First-principles data

| Crystal | Symmetry | Case | Method | Result | observed |
|---|---|---|---|---|---|
| L10 PdMn | #123 | - | DFT (r2SCAN) | max. atomic moment 4.13 μB; magnetization 0.00 T; magnitude of the spin polarisation of the Fermi-level density of states 0.00 %; E(lowest non-FM order) − E(FM) -160 meV per magnetic atom | PdMn (CuAuI type, P4/mmm): ordered moment = 4.4 μB (for Mn, 298 K, neutron diffraction) |
| InZn2Se4 | #82 | - | r²SCAN+rVV10 | V/N 24.7 Å³/atom | - |
| ZrY2O5 | #12 | temperature: 300 | Boltzmann equation in r²SCAN | average lattice thermal conductivity at 300 K from the Boltzmann transport equation with r2SCAN 3.65 W/(m·K); r2SCAN phonon thermal conductivity κ_ph in the direction of poorest heat conduction at 300 K 2.79 W/(m·K); ratio of the largest to the smallest principal lattice thermal conductivity at 300 K calculated with r2SCAN 1.65; r2SCAN average phonon linewidth-to-frequency ratio at 300 K 3.5 %; wave-like tunneling fraction of the lattice thermal conductivity at 300 K from the Boltzmann transport equation with r2SCAN 16.05 % | - |
| Ca3Cu4Si4 | Immm | (011) surface | DFT (r2SCAN) | surface formation energy 1.15 J m-2 | - |
| Al4SrLi8 | #139 | - | DFT (r2SCAN) | magnetization M 0.00 μB/atom | - |
| AlHg2CuTe4 | #121 | - | r²SCAN+rVV10 | theoretical density 6.79 g/cm^3; ΔE vs. competing phases 7 meV atom⁻¹; E_coh 2.69 eV atom⁻¹ | - |
| FeSbSe | #14 | - | r²SCAN+rVV10 | ΔE_f -0.17 eV atom⁻¹ | - |
| TiFe2Ba3O8 | #40 | - | r²SCAN+U | max. atomic moment 3.74 μB; magnetization 0.00 T; E(lowest non-FM order) − E(FM) -24 meV per magnetic atom | - |